Computed values

At the r²SCAN level, orthorhombic Ir₃B₂(010) in No. 43 (6.0 Å thin film) shows a calculated band gap of 0.00 eV.
According to rev-vdW-DF2, Sb(Bi) in hexagonal Ti₄SnBiN₂ in No. 187 (1 out of 4) has a density of states within about 0.4 eV of the Fermi level of 0.607 states/eV per atom.
At the r2SCAN+rVV10 level, monoclinic Hf₂S₃Se in No. 6 (remark: doubtful) shows a mean electron mass of 0.58 m_e.
According to r²SCAN, rhombohedral ZrTa₂Ir₂Ga₂(101̄1) in No. 166 (11.1 Å thin film) has a density of states within about 0.2 eV of the Fermi level of 0.692 states/eV per atom.